Task: estimate the HSE06 result for tetragonal Ru4IrNiAl4 (P4mm) (remark: doubtful: it includes the strain energy of another functional's geometry).
Answer: formation energy per atom -0.61 eV/atom

As measured, VO2 (P42/mnm) has a formation enthalpy of -713 kJ/mol, or -2.46 eV/atom (tetragonal).
Task: estimate the r2SCAN result for rutile VO2 (P42/mnm).
Answer: formation energy per atom -2.67 eV/atom

Q: What does PBEsol give for Fe5CoAl6 (Cmmm)?
A: The formation energy per atom is -0.40 eV/atom.

Task: estimate the r2SCAN result for ScBi$_2$S$_4$Cl (#12).
Answer: formation energy per atom -1.14 eV/atom

Task: estimate the PBEsol result for MgMnAu$_2$ (#123).
Answer: formation energy per atom -0.26 eV/atom

Task: estimate the GAM result for ordered Ta$_{0.25}$Nb$_{0.75}$Ru$_3$ (#229).
Answer: formation energy per atom -0.13 eV/atom

Q: What does PBEsol give for La$_3$Pt$_2$CuIn$_3$ (#189)?
A: The formation energy per atom is -0.81 eV/atom.

Task: estimate the PET-MAD-S 1.6 (machine-learned potential) result for Zr$_2$InN (#166).
Answer: formation energy per atom -1.23 eV/atom

Task: estimate the PBEsol result for Mn$_5$Fe$_3$Co$_4$Sn$_2$Si$_2$ (#121).
Answer: formation energy per atom -0.11 eV/atom

Q: What does PBEsol give for La2Pd2Te (P4/mbm)?
A: The formation energy per atom is -1.05 eV/atom.

Q: What does WC give for TiNb$_2$Sn (#216) (remark: doubtful: it includes the strain energy of another functional's geometry)?
A: The formation energy per atom is -0.18 eV/atom.

Q: What does mBEEF give for CaTlSbCl$_6$ (#149) (remark: doubtful: it includes the strain energy of another functional's geometry)?
A: The formation energy per atom is -1.63 eV/atom.